Computed values

With r2SCAN, we obtain for the 197Au Mössbauer spectrum of YScAgAu [P4mm, #99] a quadrupole splitting (Au) of -1.10 mm/s, a field gradient Vzz (Au) of -10.4 ×10²¹ V/m² and a field gradient's asymmetry (Au) of 0.00.
Calculations on PdPt₅B₃ [C2/m, #12] with r2SCAN yield a field gradient's asymmetry (Pd) of 0.80.